Computed values

1. YNbGe (#129): r²SCAN main component Vzz of the EFG tensor at Y -3.40 ×10²¹ V/m², Y-site field-gradient asymmetry parameter 0.00, main component Vzz of the EFG tensor at Nb 1.39 ×10²¹ V/m², Nb-site field-gradient asymmetry parameter 0.00, magnitude of CQ(Nb) 10.7 MHz, highest Nb NQR frequency 1.79 MHz